Compound	Space group	Case	Theory	Remark	Result
NaInHfF6	P312, trigonal	(10-10) plane strained biaxially by +2%	GLLB-SC	doubtful	hole mass (harmonic mean over directions) 2.468 m_e
Mg2In2Se3Te2	P-3m1, trigonal	-	LDA	-	hole mass (harmonic mean over directions) 0.262 m_e
MgBeZn4S6	Cm	+2% uniaxial strain along [100]	GLLB-SC	-	hole mass (harmonic mean over directions) 0.662 m_e
YScIn2N4	R3m, rhombohedral	+3% biaxial strain in (0001), no Poisson relaxation	PBEsol	-	hole mass (harmonic mean over directions) 0.631 m_e; mean in-plane stress, positive in tension 11.89 GPa
SrPbW2O8	I-4, tetragonal	-	r2SCAN	-	hole mass (harmonic mean over directions) 2.228 m_e
C2H6Cl5TaTe	Cmc2_1, orthorhombic	pressurized to 4 GPa	r2SCAN+rVV10	-	hole mass (harmonic mean over directions) 1.262 m_e
cadmium metagermanate	R-3c, rhombohedral	-	r2SCAN	-	hole mass (harmonic mean over directions) 1.916 m_e
MgMoN2	P6_3/mmc, hexagonal	+1% uniaxial strain parallel to [11-20]	TASK	-	hole mass (harmonic mean over directions) 0.388 m_e
Rb2LiAlH6	Fm-3m	-	LDA	-	hole mass (harmonic mean over directions) 0.548 m_e; median energy of the optical transitions 6.303 eV
MgHg2Pb2Te5	Imm2, orthorhombic	-	PBEsol	-	hole mass (harmonic mean over directions) 0.546 m_e
GeTeF6	R-3, rhombohedral	pressurized to 5 GPa	r2SCAN	-	hole mass (harmonic mean over directions) 0.474 m_e
Cd6S2SeTe3	Cm, monoclinic	(001) plane strained biaxially by +2%	PBEsol	-	hole mass (harmonic mean over directions) 0.128 m_e; energy relative to the unstrained cell 3.835 meV/atom; mean in-plane stress, positive in tension 1.041 GPa
lead hafnium oxide	Ima2, orthorhombic	+1.5% [001]/[010] shear strain	PBEsol	-	hole mass (harmonic mean over directions) 1.347 m_e; energy relative to the unstrained cell 0.494 meV/atom; shear stress 0.708 GPa
chalcopyrite CuBSe2	I-42d, tetragonal	pressurized to 3 GPa	AM05	-	hole mass (harmonic mean over directions) 0.360 m_e
Na4MgSi2Se6	C2, monoclinic	-	MS1	doubtful	hole mass (harmonic mean over directions) 1.433 m_e
KTP-type RbTiPO5	-	pressurized to 2.5 GPa	TASK	doubtful	hole mass (harmonic mean over directions) 1.895 m_e
β-magnesium molybdate	C2/m, monoclinic	+4.5% uniaxial strain parallel to [100]	r2SCAN	doubtful	hole mass (harmonic mean over directions) 5.866 m_e
antimony oxysulfide	C2/m, monoclinic	-	LDA	-	hole mass (harmonic mean over directions) 1.579 m_e
PbCdS2	P3m1, trigonal	pressurized to 2 GPa	PBEsol	doubtful	hole mass (harmonic mean over directions) 0.619 m_e
In2B3N5	I-4m2, tetragonal	pressurized to 8 GPa	LAK	doubtful	hole mass (harmonic mean over directions) 0.589 m_e
ordered Ba0.5Sr0.5TeO4	P-3m1, trigonal	-	PBEsol	doubtful	hole mass (harmonic mean over directions) 4.136 m_e
CsAuHgSe2	Cmme, orthorhombic	-	r2SCAN	doubtful	hole mass (harmonic mean over directions) 0.632 m_e
KCdInCl6	P312, trigonal	same cell size and shape as RbCdInCl6	HSE06	doubtful	hole mass (harmonic mean over directions) 6.963 m_e
ordered PbMgS0.5Se1.5	P4mm, tetragonal	(110) plane strained biaxially by +3%	SG4	-	hole mass (harmonic mean over directions) 0.255 m_e; energy relative to the unstrained cell 16.11 meV/atom; mean in-plane stress, positive in tension 3.186 GPa